Calculated properties

DFT-PBE run on ordered Sn0.5Si0.5O2 (Cmmm), substitutional nitrogen on the oxygen site (N_O) (3-fold site), 1/16 substitution finished: net spin magnetic moment per cell = 1 μ_B, maximum spin magnetic moment on a single atom = 0.507 μ_B
DFT (LDA) run on (010)-oriented TaGeSi surface (Fdd2), 6.5 Å slab finished: calculated electronic band gap = 0.0 eV [observed: bulk TaGeSi (phase not stated): band gap = 0 eV (metallic, no gap)]
DFT-PBEsol run on Ru3LaSi2 (P6/mmm) finished: density of states N(E) averaged over approximately EF ± 0.4 eV = 0.907 states/eV per atom
DFT-PBEsol run on KH2OBr3 (Pc) finished: average nearest-neighbor distance around Br (CN = 2) = 2.513 Å
DFT (r2SCAN) run on BiSbSe2Te, neutral Sb vacancy in a sheet, 20-atom cell, from the pure elements (remark: doubtful: it includes the strain energy of another functional's geometry) finished: formation energy E_f = 2.2 eV
DFT-PBEsol run on (010)-oriented CuNiCo surface (Imm2), 7.2 Å slab finished: density of states N(E) averaged over approximately EF ± 0.2 eV = 1.280 states/eV per atom, spin polarisation near the Fermi level = -74.57 %, maximum spin magnetic moment on a single atom = 1.860 μ_B
HSE06@PBE run on (100)-oriented Pb3SSeTe surface (I4mm), 8.7 Å slab finished: electron affinity (EA) = 3.7 eV
DFT-PBEsol run on WZ AlAs, neutral arsenic vacancy (V_As), Al-rich limit, 72-atom supercell (remark: doubtful) finished: formation energy E_f = 2.9 eV
rSCAN run on (010)-oriented ordered Hf0.5Ti0.5O2 surface (P2_12_12), 7.6 Å slab finished: IP = 6.8 eV
DFT (r2SCAN) run on (11-20)-oriented ordered Hg0.5Zn0.5Se0.5Te0.5 surface (R3m), 4.3 Å slab finished: IP = 5.6 eV
AM05 run on (11-20)-oriented Zn2SrSb2 surface (P-3m1), 9.0 Å slab finished: IP = 3.5 eV
DFT-PBE run on CuSrSb (P6_3/mmc) finished: density of states N(E) averaged over approximately EF ± 0.4 eV = 0.125 states/eV per atom